First-principles data

formula & space group & method & result \\
\hline
RbScSbH & P3m1 & WC & atomic volume 30.2 Å³ per atom \\
BeCd2Hg2Se5 & I-4m2 & PBEsol & lowest optical phonon frequency at Γ (imaginary shown as negative) 13.78 cm-1 \\
YHI$_2$ & P6$_3$/mmc, #194 & optB88-vdW & lowest optical phonon frequency at Γ (imaginary shown as negative) 19.12 cm-1 \\
ordered InCl$_{0.4}$Br$_{0.6}$ & C2/m, #12 & r²SCAN & average electron effective mass 0.29 m0 \\